Formula	Symmetry	Case	Functional	Remark	Result
monoclinic MoZr₂S₆	C2/m	-	r²SCAN+rVV10	doubtful: the cells may be in different spin or electronic states, so their differences needn't come from the stated change	⟨d_NN⟩ 2.501 Å; Mo-site bond length averaged over the 6 nearest neighbours 2.469 Å
rhombohedral SnPb₄Te₅	R3̄m	-3% biaxial strain in the (0001) plane, other dimensions held	r2SCAN meta-GGA	-	⟨d_NN⟩ 3.178 Å; smallest first-neighbour distance of tellurium 3.132 Å; distance from tellurium to the furthest atom in its first coordination sphere 3.207 Å
rhombohedral RuZrSi₂	R3̄m	on the lattice of ZrCoSi2	r2SCAN meta-GGA	-	⟨d_NN⟩ 2.408 Å; Ru-site bond length averaged over the 6 nearest neighbours 2.311 Å
orthorhombic PtHf	Cmcm	on the lattice of TiPt	DFT (PBEsol)	-	⟨d_NN⟩ 2.610 Å; Hf-site bond length averaged over the 9 nearest neighbours 2.728 Å
rhombohedral GaMn₂B₆	R3̄m	on the lattice of Al2GaB6	r2SCAN meta-GGA	-	⟨d_NN⟩ 1.961 Å; Mn-site bond length averaged over the 12 nearest neighbours 2.413 Å
rhombohedral Al₂Ga₅InP₈	R3m	on the lattice of InGa5Al2As8	r2SCAN meta-GGA	-	⟨d_NN⟩ 2.459 Å; P-site bond length averaged over the 4 nearest neighbours 2.481 Å
monoclinic Cd₂Mg₂STe₃	Cm	-3.6% biaxial strain in the (001) plane, other dimensions held	r2SCAN meta-GGA	-	⟨d_NN⟩ 2.595 Å; smallest first-neighbour distance of sulfur 2.461 Å; distance from sulfur to the furthest atom in its first coordination sphere 2.541 Å
rhombohedral AlZnScO₄	R3m	+2.4% uniaxial strain along [0001], other dimensions held	r2SCAN meta-GGA	-	⟨d_NN⟩ 1.950 Å; smallest first-neighbour distance of oxygen 1.860 Å; distance from oxygen to the furthest atom in its first coordination sphere 2.147 Å
orthorhombic ordered Sn₀.₅Ge₀.₅	Imm2	+1.12% shear strain between [010] and [100]	r2SCAN meta-GGA	-	⟨d_NN⟩ 2.570 Å; smallest first-neighbour distance of germanium 2.489 Å; distance from germanium to the furthest atom in its first coordination sphere 2.680 Å
rhombohedral MoNaCl₆	R3̄	+3% uniaxial strain along [0001], other dimensions held	r2SCAN meta-GGA	-	⟨d_NN⟩ 2.403 Å; smallest first-neighbour distance of chlorine 2.339 Å; distance from chlorine to the furthest atom in its first coordination sphere 2.339 Å
orthorhombic PdMo₂Si₃	Amm2	on the lattice of Mo2GeSi3	r2SCAN meta-GGA	-	⟨d_NN⟩ 2.573 Å; Pd-site bond length averaged over the 10 nearest neighbours 2.649 Å
monoclinic Cu₄Cs₄Te₃Se	Cm	-4.5% uniaxial strain along [100], other dimensions held	r2SCAN meta-GGA	-	⟨d_NN⟩ 2.826 Å; smallest first-neighbour distance of selenium 2.268 Å; distance from selenium to the furthest atom in its first coordination sphere 2.268 Å
monoclinic Ga₃V₂	C2/m	on the lattice of V2Al3	r2SCAN meta-GGA	-	⟨d_NN⟩ 2.604 Å; d_avg (Ga site to first-shell neighbours) 2.820 Å
rhombohedral TaNSe	R3̄m	on the lattice of TaNS	r²SCAN+D3(BJ)	-	⟨d_NN⟩ 2.258 Å; Se-site bond length averaged over the 3 nearest neighbours 2.645 Å
ZnAlB4	P6/mmm	on the lattice of MgAlB4	r2SCAN meta-GGA	-	⟨d_NN⟩ 1.975 Å; Zn-site bond length averaged over the 12 nearest neighbours 2.492 Å
trigonal TiKCsF₆	P312	on the lattice of CsKZrF6	r2SCAN meta-GGA	-	⟨d_NN⟩ 2.110 Å; Ti-site bond length averaged over the 6 nearest neighbours 1.883 Å
trigonal Zn₅MgS₄Se₂	P3m1	+2% biaxial strain in the (0001) plane, other dimensions held	r2SCAN meta-GGA	-	⟨d_NN⟩ 2.394 Å; smallest first-neighbour distance of selenium 2.453 Å; distance from selenium to the furthest atom in its first coordination sphere 2.511 Å
trigonal Ti₃ZrO₂S₂	P3m1	on the lattice of ZrTi3C2S2	r2SCAN meta-GGA	-	⟨d_NN⟩ 2.277 Å; O-site bond length averaged over the 6 nearest neighbours 2.216 Å
orthorhombic PbAg₂STe₂	Cmc2₁	on the lattice of Ag2GeSTe2	r2SCAN meta-GGA	-	⟨d_NN⟩ 2.626 Å; Pb-site bond length averaged over the 4 nearest neighbours 3.054 Å
trigonal ZrSrSO₆	P312	+3.6% shear strain between [11-20] and [0001]	r2SCAN meta-GGA	-	⟨d_NN⟩ 1.817 Å; smallest first-neighbour distance of zirconium 2.085 Å; distance from zirconium to the furthest atom in its first coordination sphere 2.091 Å
LuScO4	Cm	on the lattice of LuYO4	DFT (PBEsol)	-	⟨d_NN⟩ 1.950 Å; Sc-site bond length averaged over the 7 nearest neighbours 2.260 Å
rhombohedral AlLaPAs	R3m	on the lattice of TlAlPAs	r2SCAN meta-GGA	-	⟨d_NN⟩ 2.455 Å; La-site bond length averaged over the 4 nearest neighbours 2.688 Å
trigonal GeIn₄STe₆	P3̄m1	on the lattice of GeSc4STe6	r²SCAN+rVV10	-	⟨d_NN⟩ 2.845 Å; In-site bond length averaged over the 6 nearest neighbours 2.909 Å
rock-salt TiN	-	+2.4% biaxial strain in the (111) plane, other dimensions held	r2SCAN meta-GGA	-	⟨d_NN⟩ 2.150 Å; smallest first-neighbour distance of titanium 2.150 Å; distance from titanium to the furthest atom in its first coordination sphere 2.150 Å